| Crystal | Space group | System | Theory | Computed band gap [eV] |
|---|---|---|---|---|
| ordered LaSn0.25Ge0.75 | Cm, monoclinic | (010) in-plane biaxial strain of -2% | HSE06 hybrid DFT | 0.00 |
| In4AlAs3Sb2 | R3m | - | optB88-vdW | 0.00 |